Calculated properties

crystal	symmetry	functional	remark	bulk modulus K [GPa]
Y3Zn2Ga	P-3m1	PBEsol	-	70
Al3Co2Ti3	P-62m	EAM (force field)	doubtful: it relaxed to a cell whose proportions differ from the given one's by over 8%	85
LiNaCs2Te2	P-4m2	PET-OMat-S+D3(BJ) (machine-learned potential)	-	17
Ga2Rb2Se3S	P1	r2SCAN	-	16
SnCd2GeAs4	I-42m	PET-OMat-S (machine-learned potential)	-	49
Ti2Ca2SO5	Fmm2	MACE-MPA-0 (machine-learned potential)	-	91
PtAgRbF6	P312	PBEsol	-	22
AlMg3Pd4	Im-3m	PBEsol	-	122
MnSb2	Pa-3	r2SCAN	-	60
Tl5BiTe4	C2/m	PET-MAD-S 1.6 (machine-learned potential)	-	21
Ta2ScYO8	P2	MACE-MPA-0 (machine-learned potential)	-	145
SrBe2PAs	I4mm	SevenNet-l3i5 (machine-learned potential)	-	59
Cr3RbCs2Se6	Cm	PET-OMat-S (machine-learned potential)	-	42
Pb8ScZr7	Cm	PET-OMAD-S (machine-learned potential)	-	87
KRbAl2As2O	P-1	SevenNet-0+D3(BJ) (machine-learned potential)	-	26
NiCaSi2	P63/mmc	PBEsol	-	89